Calculated properties

When an O atom (bonded to 1 In, 1 Ga and 1 Zn; 2.60 Å from the defect) at an O vacancy (charge 0; the missing O was bonded to 1 In, 1 Ga and 1 Zn; nearest metals Ga at 1.4 Å, In at 1.8 Å, Zn at 2.5 Å, In at 3.5 Å and In at 3.5 Å) in amorphous indium gallium zinc oxide with an atomic ratio of In:Ga:Zn = 1:1:4 is calculated with r²SCAN (remark: not checked against measurements; a learned potential made the glass; with the core hole its sign may differ), the initial-state O 1s binding-energy shift (relative to its element's mean in the defect-free film) is -0.46 eV and the initial-state O 1s binding-energy shift (relative to the same atom without the defect) is 0.20 eV.
When an H atom (of a hydroxyl; nearest O at 0.973 and 2.05 Å; its O has Ga at 1.86 Å (which has 4 O), In at 2.31 Å (6 O), Zn at 2.39 Å (5 O)) at interstitial H (charge +1; as a hydroxyl; nearest metals Ga at 2.4 Å, In at 2.5 Å, Zn at 2.8 Å, Ga at 2.9 Å and In at 3.4 Å) in amorphous indium gallium zinc oxide with an atomic ratio of In:Ga:Zn = 2:2:1 is calculated with HSE06 on r2SCAN geometries (remark: such values missed their lab check, which had only other elements; a learned potential made the glass), the quadrupole coupling C_Q of ²H is 0.276 MHz and the field-gradient asymmetry η is 0.05.
We ran LAK on r2SCAN geometries on an O atom (bonded to 1 In, 1 Ga and 1 Zn at 1.88 to 2.06 Å) in a-InGaZnO4 (low density, 5.24 g/cc) (quenched, defect-free, sample ID 3) (remark: such values missed their lab check; a learned potential made the glass) and found that its quadrupole coupling C_Q of ¹⁷O is -4.28 MHz.
We ran LDA on r2SCAN+rVV10 geometries on the 180° domain wall on (010) in polar orthorhombic (Pca21) HfO2 (with the tetragonal pattern kept and the polar layers shifted by half a cell, at -1% biaxial strain across the polar axis) (remark: not checked against measurements) and found that its wall energy is 419.5 mJ/m² and its barrier for the whole wall to move one step (with oxygen staying in its cation tetrahedron) is 171.6 mJ/m².